Task: estimate the DD-RSH-CAM with spin-orbit coupling result for Na3AlTe3 (Cmce).
Answer: theoretical DD-RSH-CAM direct–fundamental gap difference Eg,dir − Eg 0.00 eV